First-principles data

compound  symmetry  system  functional  remark  result
diamond cubic silicon  -  complex formed by substitutional sulfur and substitutional gallium (S_Si–Ga_Si), minimum-energy configuration at every charge state  HSE06  -  V_rel (q = +1, EF = VBM) 2.9 Å^3; relaxation volume in charge state +1 with the Fermi level at the conduction band minimum 0.1 Å^3; biaxial strain coefficient of the formation energy ((001) plane, tensile strain positive) in charge state +1, Fermi energy at the valence-band maximum -22 meV/%; rate of change of the formation energy with uniaxial-stress tensile strain along [110], q = +1, Fermi energy at the valence band edge, lowest value over orientations -13 meV/%; maximum strain derivative of the defect formation energy over orientations, uniaxial tension along [110], charge state +1, Fermi level at the VBM -8 meV/%
antipolar o-HfO₂ (Pbca) with 6.25% Gd cation substitution compensated by 1.56% vacancies on the O sublattice  -  Hf₃₀Gd₂O₆₃ SQS supercell, one configuration, matched to the polar phase's (111) plane at +3% biaxial strain, own lowest-energy orientation  HSE06 on r2SCAN+rVV10 geometries  not checked against measurements; 4f levels left out  HOMO energy relative to the polar Pca2_1 film, anion-aligned -0.07 eV; conduction band minimum relative to that of the polar Pca21 film (aligned at the anions) 0.54 eV
bare Cu(111)  -  Ge atom (bonded to 4 N) of intact adsorbed Ge(NMe2)4, coverage 1.14 per nm²  r2SCAN ΔSCF on r2SCAN+rVV10 geometries  not checked against measurements; a 3p hole stands in for the 3d one  initial-state part of the Ge 3d5/2 shift (relative to Ge bonded to 4 N in gaseous Ge(NMe2)4, after adding the adsorbate-free surface's work function) 2.36 eV
a single N adatom on Zn(0001)  -  -  PBEsol  the same calculation in r2SCAN+rVV10 missed its lab check on barriers  hopping barrier along the easiest diffusion direction 0.545 eV
tetragonal (P42/nmc) ZrO2  -  clamped to the polar phase's (011) plane at +1% biaxial strain, in its own lowest orientation  HSE06 on r2SCAN+rVV10 geometries  the same calculation in r2SCAN+rVV10 missed its lab check  total energy difference with respect to the Pca2_1 ferroelectric film 42.1 meV per formula unit
hydrogen loss from adsorbed SiH₃Cl (SiH₃Cl* → SiH₂Cl* + H*) on the Si-terminated C54-TiSi₂(111) slab carrying 10.3 preadsorbed CH₃/nm²  -  surface cell area 1.36 nm²  harmonic transition-state theory on r2SCAN+rVV10//rev-vdW-DF2  the same calculation in rev-vdW-DF2 missed its lab check on clean surfaces' barriers; the surface itself rearranges; the layer rearranges into a lower form than its reference; the layer has a lower arrangement that the search missed; counts from the reactant's rearranged layer; the top may be too high, as its layer is in a higher form than the reactant's; may include a further rebuilding of the surface; the barrier may be too low, as DFT didn't follow the whole path  log10 of the rate constant of the forward reaction in s⁻¹ at 200 °C -10.1; log10 of the rate constant of the forward reaction in s⁻¹ at 300 °C -6.6; log10 of the rate constant of the forward reaction in s⁻¹ at 400 °C -4.1
tetragonal rutile stannic oxide  -  complex formed by a gallium atom occupying a tin lattice site and a gallium atom occupying a tin lattice site (Ga_Sn–Ga_Sn), minimum-energy configuration at every charge state  r2SCAN  the supercell may bias an open shell's anisotropy; not checked against measurements  biaxial strain coefficient of the formation energy ((001) plane, tensile strain positive) in charge state -1, Fermi energy at the valence-band maximum 74 meV/%; slope of defect formation energy vs. tensile strain, uniaxial stress along [100], charge -1, Fermi level at the valence band edge 15 meV/%
cubic STO  -  cerium atom occupying a titanium lattice site (Ce_Ti)  HSE06  -  minimum Ce–O interatomic distance in charge state +2 2.10 Å; distance of the Ce atom from the lattice site, charge +2 0.18 Å; minimum Ce–O interatomic distance in charge state 0 2.13 Å; distance of the Ce atom from the lattice site, charge 0 0.00 Å
amorphous In-Ga-Zn oxide (In:Ga:Zn = 1:3:2)  -  O atom (neighbours Ga at 1.82 Å (which has 4 O), Zn at 1.91 Å (4 O), Zn at 1.94 Å (4 O); 2.64 Å from the defect) at interstitial H (charge -1; as H on metal; nearest metals Zn at 1.6 Å, Ga at 1.9 Å, Ga at 2.7 Å, Zn at 2.7 Å and Zn at 3.6 Å)  LAK ΔSCF on r2SCAN geometries  not checked against measurements; a learned potential made the glass; usually not the lowest form at this charge; without the cell's charged background, about 0.2 eV higher per unit of positive charge  core-electron binding energy shift ΔCEBE of O 1s from the O mean in the defect-free film -0.81 eV
the second transition state in the aqueous cleavage of the Al-N bond of AlCl2(H2O)-NHAl(OH)2(H2O) (a cluster model of AlN) by HF with H3O⁺  -  3 further explicit waters, etchant at 1 mol/L, its parts already together, a path on which the metal first binds the new group; at this point: Al-N breaks  ωB97M-V/SMD//B3LYP-D4  -  Al–N(leaving group) Wiberg bond index 0.08; IAO net charge q(Al) of the central atom 1.26 e; IAO charge q(N) of the leaving atom -1.09 e
amorphous indium-gallium oxide (1:1 In:Ga)  -  O atom (bonded to 3 In and 1 Ga; 3.69 Å from the defect) at interstitial H (charge -1; as a hydroxyl; nearest metals Ga at 2.3 Å, Ga at 2.6 Å, In at 2.6 Å, Ga at 2.6 Å and In at 2.7 Å)  LAK on r2SCAN geometries  such values missed their lab check; a learned potential made the glass; metals trap two of the electrons, and in HSE06 such forms are almost never as stable as charge +1; includes a lasting rearrangement of the glass  ¹⁷O NMR quadrupolar coupling parameter C_Q 1.92 MHz
amorphous indium-zinc oxide (1:3 In:Zn)  -  In atom (bonded to 5 O; 2.85 Å from the defect) at interstitial H (charge +1; as a hydroxyl; nearest metals Zn at 2.4 Å, Zn at 2.5 Å, In at 2.6 Å, In at 2.9 Å and Zn at 2.9 Å)  LAK on r2SCAN geometries  such values missed their lab check, which had only other elements; a learned potential made the glass; includes a lasting rearrangement of the glass  QCC C_Q for In-115 244 MHz
monolayer of MoS2, then modified (added F: 1.4 per nm²)  -  recoil ejection of F from the surface, kick along the outward normal to the F atom, which has 1 F-S bond to the surface and is outermost, 1.40 nm² cell at 0 K  r2SCAN  not checked against measurements  energy cost of removing a neutral fluorine atom with all atomic positions fixed 2.42 eV
cubic nickel monoaluminide  Pm3̄m  tensile axis ∥ [210], all other σij = 0  PBEsol  past the first instability in r2SCAN  true axial stress σt under 45% tensile strain 23.5 GPa
the aqueous cleavage of the Ge-O bond of Ge(OH)-OGeOH (a cluster model of GeO) by HF  -  3 further explicit waters, etchant at 1 mol/L, associative path  ωB97M-V/C-PCM//B3LYP-D4  this method missed its lab check; rough, as its top isn't a saddle  largest free energy barrier at 25 °C measured from the reactants or any preceding minimum 29.3 kJ/mol; log₁₀(k_TST/s⁻¹) per bond (25 °C, [etchant] = 1 M) 7.7
tetragonal Nb₄N₃  I4/mmm  indium in an interstitial position (Inᵢ)  PBEsol on r2SCAN geometries  not checked against measurements  E_sol(In) vs. bulk In 7.35 eV